V_O in TiN(001)/a-ZrO2/TiN(001) with 5.2 additional O/nm² (3.9 Å from the electrode's outer plane at interface 2, in the amorphous ZrO2, at a site bonded to 3 Zr, 8.6×10¹³ per cm²) was studied in r2SCAN (remark: one site in one model; the defect moves or rebonds away from this site; includes another atom's leaving its site; includes a wider rearrangement of the stack; not checked against measurements), where its formation energy with E_F at the electrode Fermi level, relative to O2 molecules equals 3.44 eV, its E(O in the electrode on an inner N site, that N displaced towards or into the interface) − E(O at this site) equals 3.25 eV, its energy cost of moving oxygen from this site into an existing nitrogen vacancy in the electrode (negative when favourable) equals -1.30 eV and its interface segregation energy of O from this site, nearer interface (negative if favourable) equals 1.81 eV.